formula & symmetry & system & theory & remark & average DOS within approximately ±0.4 eV of the Fermi level [states/eV per atom] \\
\hline
Mg$_{2}$HfGa$_{5}$ intermetallic & P$\bar{1}$, no. 2 & neutral native gallium interstitial, 32-atom cell & HISS & doubtful & 0.270 \\